Simulation summary

rev-vdW-DF2 predicts that the reaction SiH3N(CH3)2* → SiH2N(CH3)2* + H* on Si-terminated C54-TiSi2(111) precovered with 8.8 Si per nm² (1.36 nm² cell) (remark: not checked against measurements) has a reaction energy with each species adsorbed separately of -0.24 eV.

rev-vdW-DF2 predicts that CHNH(a) → CH(a) + NH(a) at the Al-terminated Ni2Al3(10-11) surface (remark: not checked against measurements) has a reaction energy with each species adsorbed separately of -1.30 eV.

r2SCAN+rVV10//rev-vdW-DF2 gives the reaction AlH2(N(CH3)2)* → AlH(N(CH3)2)* + H* on Al/Cu-terminated η2-CuAl(001) (axes b < c < a) (remark: this method puts whole depositions too far uphill) a reaction energy with each species adsorbed separately of 0.35 eV.

rev-vdW-DF2//r2SCAN+rVV10 gives the reaction BH2* → BH* + H* (decomposition of an adsorbed fragment; the group's H moves to a surface Si atom that is two bonds from its site) at two neighbouring atoms of a step's edge (Si-BH2 and bare Si) on otherwise hydrogen-terminated 4H-SiC(000-1) surface with steps one bilayer high (2.62 nm² cell) (remark: not checked against measurements) a reaction energy, E(products) − E(reactants) of 0.58 eV.

RPBE//rev-vdW-DF2 predicts that the reaction Ru(acac)2(CO)2* + O* → Ru(acac)(CO)2* + CH3C(O)2CHC(CH3)O* on Ru(10-11) (acac: acetylacetonate) (remark: this method puts whole depositions too far uphill) has a reaction energy with each species adsorbed separately of -0.71 eV.

r2SCAN+rVV10//rev-vdW-DF2 gives the reaction CH3CH(CH2)OH* → CH3C(CH2)OH* + H* on W(110) (remark: not checked against measurements) a reaction energy with each species adsorbed separately of -0.84 eV.

r2SCAN+rVV10//rev-vdW-DF2 predicts that the reaction Si3H8* → SiH3SiH2* + SiH3* on Ru/Si-terminated CsCl-type RuSi(110) precovered with 7.2 Cl per nm² (0.97 nm² cell) (remark: not checked against measurements; the surface itself rearranges; the layer rearranges into a higher form than its reference, and a lower one may exist; it may split as it lands; an adsorbate has partly split) has a reaction energy with each species adsorbed separately of -0.06 eV.

RPBE//rev-vdW-DF2 gives the reaction Ni(iPr-amd)2* + H* → Ni(iPr-amd)* + HiPr-amd* on Si-terminated NiSi2(111) (HiPr-amd: N,N'-diisopropylacetamidine, iPr-amd: N,N'-diisopropylacetamidinate) (remark: this method puts whole depositions too far uphill) a reaction energy with each species adsorbed separately of -2.35 eV.